Fm-3m Au(111) on Fd-3m C(110), fit 2 by r2SCAN+rVV10 => shortest film–substrate distance 2.26 angstrom
hexagonal Ti(0001)/cubic LiBr(100), lattice match 2 by r2SCAN+rVV10 => shortest film–substrate distance 2.72 angstrom, dipole potential step across the interface 2.14 eV
tetragonal Hf<sub>2</sub>Si(001)/orthorhombic Ca<sub>2</sub>Si(100) by r2SCAN+rVV10 => shortest film–substrate distance 2.79 angstrom, dipole potential step across the interface 2.59 eV
trigonal SiTe<sub>2</sub>(10-10)/cubic GaP(111)B by r2SCAN+rVV10 => shortest film–substrate distance 2.29 angstrom, dipole potential step across the interface -0.619 eV
TiSi<sub>2</sub>(111) [Fddd]/cubic BaO(100) by r2SCAN+rVV10 => shortest film–substrate distance 1.72 angstrom, dipole potential step across the interface 3.29 eV
trigonal TiSe<sub>2</sub>(0001)/rhombohedral CdCl<sub>2</sub>(0001) by r2SCAN+rVV10 => shortest film–substrate distance 3.44 angstrom, dipole potential step across the interface 0.0879 eV
Fm-3m LiBr(100) on P-43m Cu3TaS4(100) by r2SCAN+rVV10 => shortest film–substrate distance 2.45 angstrom
fcc Au(111)/hexagonal Nb<sub>3</sub>Te<sub>4</sub>(10-10) by r2SCAN+rVV10 => shortest film–substrate distance 2.70 angstrom
fcc Ac(111)/rhombohedral KNdTe<sub>2</sub>(0001) by r2SCAN+rVV10 => shortest film–substrate distance 3.61 angstrom, dipole potential step across the interface 1.97 eV
fcc Ac(100)/cubic NaCl(100) by r2SCAN+rVV10 => shortest film–substrate distance 3.22 angstrom, dipole potential step across the interface 0.689 eV
Fm-3m Au(111) on F-43m ZnS(111)B, fit 3 by r2SCAN+rVV10 => shortest film–substrate distance 2.47 angstrom, dipole potential step across the interface 0.450 eV
cubic Ir(100)/rock-salt LiF(100) by r2SCAN+rVV10 => shortest film–substrate distance 2.66 angstrom, dipole potential step across the interface 1.72 eV